First-principles data

Mg4Se2I3Br [Cm]
functional: EV93
hole effective mass (harmonic mean over directions): 0.643 m₀

RbLiGeF6 [P312]
functional: PBEsol
remark: doubtful
hole effective mass (harmonic mean over directions): 7.823 m₀

C2H12Ga2N2 [P21/c], at 8 GPa
functional: r2SCAN+D3(BJ)
hole effective mass (harmonic mean over directions): 1.460 m₀

SrPtBr6 [R-3]
functional: MS0
remark: doubtful
hole effective mass (harmonic mean over directions): 2.028 m₀